Computed values

When LiTlGe (P6$_{3}$mc) is calculated with GGA-PBEsol, the N(E) within ~0.2 eV of E$_{F}$ is 0.182 states/eV per atom.